First-principles data

Crystal; Case; Theory; Remark; Shortest Zr–O bond length [Å]; Maximum bond distance r_max(Zr–O) [Å]; Distance from surface Zr to the bonded Br atom of the adsorbate [Å]
OH-terminated m-ZrO2(-111) (4.5 bridging OH nm⁻²); "surface Zr atom (bonded to 6 O, and to Br of the adsorbate; 1.6 Å below the adsorbate-free surface's top heavy atom) beside intact adsorbed HBr, adsorption density 0.75 nm⁻²"; r2SCAN+rVV10; at best metastable, as a reacted form is lower; 2.00; 2.32; 3.11